{"compound": "Ba2Tl2O5", "space_group": "#46", "system": "under biaxial strain of -2.4% in the (001) plane", "method": "DFT (r2SCAN)", "first-shell Ba bond distance (max.) [angstrom]": 2.966, "lattice strain Δd/d_0 of the (001) planes [%]": 2.609}
{"compound": "Tl2BaSn2Te4", "space_group": "#12", "system": "uniaxially strained by +1.5% along [010]", "method": "DFT (r2SCAN)", "first-shell Ba bond distance (max.) [angstrom]": 3.503, "average lateral strain [%]": -0.419}
{"compound": "BaIn2TeSe3", "space_group": "C2", "system": "-1% biaxial strain in the (100) plane", "method": "DFT (r2SCAN)", "first-shell Ba bond distance (max.) [angstrom]": 3.572, "lattice strain Δd/d_0 of the (100) planes [%]": 0.622}
{"compound": "Ba2Cu2STeSe", "space_group": "Cm", "system": "+1% biaxial strain in the (001) plane", "method": "hybrid DFT (HSE06)", "first-shell Ba bond distance (max.) [angstrom]": 3.060, "lattice strain Δd/d_0 of the (001) planes [%]": -1.075}
{"compound": "BaMg2O3", "space_group": "#71", "system": "under biaxial strain of -0.8% in the (100) plane", "method": "DFT (r2SCAN)", "first-shell Ba bond distance (max.) [angstrom]": 2.920, "lattice strain Δd/d_0 of the (100) planes [%]": 0.849}
{"compound": "BaAs3", "space_group": "C2/m", "system": "-0.8% biaxial strain in the (001) plane", "method": "DFT (r2SCAN)", "first-shell Ba bond distance (max.) [angstrom]": 3.773, "lattice strain Δd/d_0 of the (001) planes [%]": 0.678}
{"compound": "Ba4Y3LuO10", "space_group": "#8", "system": "under biaxial strain of -3% in the (010) plane", "method": "DFT (r2SCAN)", "first-shell Ba bond distance (max.) [angstrom]": 2.946, "lattice strain Δd/d_0 of the (010) planes [%]": 3.042}
{"compound": "Ba2HgO2Br2", "space_group": "#12", "system": "uniaxially strained by +2.4% along [001]", "method": "DFT (r2SCAN)", "first-shell Ba bond distance (max.) [angstrom]": 2.654, "average lateral strain [%]": -0.595}
{"compound": "BaIrF6", "space_group": "#166", "system": "under biaxial strain of +1.5% in the (11-20) plane", "method": "DFT (r2SCAN)", "remark": "doubtful", "first-shell Ba bond distance (max.) [angstrom]": 2.913}
{"compound": "BaBi2O4", "space_group": "C2/m", "system": "+1.2% biaxial strain in the (100) plane", "method": "r²SCAN+D3(BJ)", "first-shell Ba bond distance (max.) [angstrom]": 2.986, "lattice strain Δd/d_0 of the (100) planes [%]": -0.631}
{"compound": "Ba4SiGeS4Se4", "space_group": "#6", "system": "uniaxially strained by +0.75% along [010]", "method": "DFT (r2SCAN)", "first-shell Ba bond distance (max.) [angstrom]": 4.148, "average lateral strain [%]": -0.191}